orthorhombic GaAl3BAs5 (010) surface (Imm2), 7.7 Å film by HSEsol → electron affinity 4.34 eV
hexagonal YAuSi (P63mc) by v2-sregTM → mean density of states in a window of roughly ±0.4 eV centred on EF 0.450 states/eV per atom
Nb3MoRu (Cmcm), (001) surface, 9.0 Å film by r²SCAN+SOC → E_surf 2.68 J m⁻²
rhombohedral TaNb2C2 (R-3m) by r2SCAN meta-GGA → mean density of states in a window of roughly ±0.4 eV centred on EF 0.376 states/eV per atom
hexagonal MnPdP (P-62m) by DFT (PBEsol) → a 5.995 Å, length of lattice vector c 3.635 Å
hexagonal WMo2VTe8 (P-6m2), neutral point defect H_i, 36-atom cell by PBE0 (remark: doubtful: the moment doesn't fit the electron count, so bands are partly filled on this k-mesh) → net spin magnetisation per cell 0.500 μ_B, largest atomic spin magnetic moment 0.323 μ_B
Re3P4 (P-1), Fe substituting for Re (11-fold site), 1 in 15 by r2SCAN meta-GGA → a 3.022 Å, lattice parameter b 6.023 Å, length of lattice vector c 6.249 Å, mean dopant–neighbour distance over the 11 closest atoms 2.628 Å, relative change in mean atomic volume -1.115 %
orthorhombic SrCa2Zn2 (100) surface (Cmmm), 8.8 Å film by r2SCAN meta-GGA (remark: doubtful) → mean density of states in a window of roughly ±0.2 eV centred on EF 0.868 states/eV per atom